At the harmonic transition-state theory on r2SCAN+rVV10//rev-vdW-DF2 level, the reaction CH* → C* + H* on Rh(111) (remark: the same calculation in rev-vdW-DF2 missed its lab check on barriers; the slab's lower magnetic state isn't used) shows a log10 of the forward rate constant in s⁻¹ (200 °C) of 3.9, a log10 of the forward rate constant in s⁻¹ (300 °C) of 5.6, a log10 of the forward rate constant in s⁻¹ (400 °C) of 6.8 and a log10 of the backward rate constant in s⁻¹ (300 °C, per site at unit coverages) of 6.2.
At the harmonic transition-state theory on optB88-vdW//rev-vdW-DF2 level, the reaction Ru(EtCp)(dmpd)* + H* → Ru(EtCp)* + Hdmpd* on Ru(0001) precovered with 5.0 H per nm² (1.59 nm² cell, Hdmpd: 2,4-dimethyl-1,3-pentadiene, dmpd: 2,4-dimethylpentadienyl) (remark: the same calculation in rev-vdW-DF2 missed its lab check on clean surfaces' barriers; the barrier may be too high, as the path starts above the reactants' lowest state; the search may have missed a lower arrangement of the layer; the barrier may be too low, as DFT didn't follow the whole path; DFT didn't follow the whole path; may be too fast, as any rise to the separated fragments isn't counted) shows a log10 of the forward rate constant in s⁻¹ (200 °C, per site at unit coverages) of 0.6, a log10 of the forward rate constant in s⁻¹ (300 °C, per site at unit coverages) of 2.8 and a log10 of the forward rate constant in s⁻¹ (400 °C, per site at unit coverages) of 4.3.
At the harmonic transition-state theory on r2SCAN+rVV10//rev-vdW-DF2 level, *SiH3CH2CHCH2 → *SiH2CH2CHCH2 + *H on CoSi2(111) (Si-terminated) (remark: the same calculation in rev-vdW-DF2 missed its lab check on barriers) shows a log10 of the forward rate constant in s⁻¹ (200 °C) of 7.7, a log10 of the forward rate constant in s⁻¹ (300 °C) of 8.4, a log10 of the forward rate constant in s⁻¹ (400 °C) of 8.9, a log10 of the backward rate constant in s⁻¹ (300 °C, per site at unit coverages) of -2.1 and a log10 of the reaction probability per collision from the gas (300 °C) of -1.3.
According to harmonic transition-state theory on rev-vdW-DF2, the surface dissociation step H2(ad) → 2 H(ad) on molybdenum(321) with a pre-existing hydrogen coverage of 13.5 atoms per nm² (cell cross-section 1.11 nm^2) (remark: this method missed its lab check on clean surfaces' barriers) has a log10 of the forward rate constant in s⁻¹ (200 °C) of 12.7, a log10 of the forward rate constant in s⁻¹ (300 °C) of 12.8, a log10 of the forward rate constant in s⁻¹ (400 °C) of 12.8, a log10 of the backward rate constant in s⁻¹ (300 °C, per site at unit coverages) of 7.5 and a log10 of the reaction probability per collision from the gas (300 °C, if the layer doesn't block it) of -0.7.
According to harmonic transition-state theory on rev-vdW-DF2, Ir(211): cyclo[C(CH2CH3)(O)CHCHCHCH]* → cyclo[C(CH2CH3)(O)CHCCHCH]* + H* (remark: this method missed its lab check on barriers) has a log10 of the forward rate constant in s⁻¹ (200 °C) of 4.3, a log10 of the forward rate constant in s⁻¹ (300 °C) of 5.8, a log10 of the forward rate constant in s⁻¹ (400 °C) of 6.9 and a log10 of the backward rate constant in s⁻¹ (300 °C, per site at unit coverages) of 8.0.
At the harmonic transition-state theory on rev-vdW-DF2 level, the reaction Ta(HF)(NH)F* → Ta(NH)F* + HF* on N-terminated ε-TaN(10-11) (remark: this method missed its lab check on barriers; freeing the products takes more than this barrier; a reactant or product has no intact minimum) shows a log10 of the forward rate constant in s⁻¹ (200 °C) of 8.6, a log10 of the forward rate constant in s⁻¹ (300 °C) of 9.5 and a log10 of the forward rate constant in s⁻¹ (400 °C) of 10.1.
At the harmonic transition-state theory on RPBE//rev-vdW-DF2 level, the reaction SiN(CH3)2* + H* → HN(CH3)2* + Si* on Si-terminated Mo5Si3(110) (remark: the saddle is only one stage's, and another may be higher; DFT didn't follow the whole path) shows a log10 of the forward rate constant in s⁻¹ (200 °C, per site at unit coverages) of -9.6, a log10 of the forward rate constant in s⁻¹ (300 °C, per site at unit coverages) of -5.7, a log10 of the forward rate constant in s⁻¹ (400 °C, per site at unit coverages) of -3.0 and a log10 of the backward rate constant in s⁻¹ (300 °C, per site at unit coverages) of 4.7.
At the harmonic transition-state theory on optB88-vdW//rev-vdW-DF2 level, the reaction CH3C* → CH2C* + H* on Si/Ti-terminated C54-TiSi2(131) (axes a < b < c) (remark: the same calculation in rev-vdW-DF2 missed its lab check on barriers) shows a log10 of the forward rate constant in s⁻¹ (200 °C) of 7.4, a log10 of the forward rate constant in s⁻¹ (300 °C) of 8.3, a log10 of the forward rate constant in s⁻¹ (400 °C) of 9.0 and a log10 of the backward rate constant in s⁻¹ (300 °C, per site at unit coverages) of 9.1.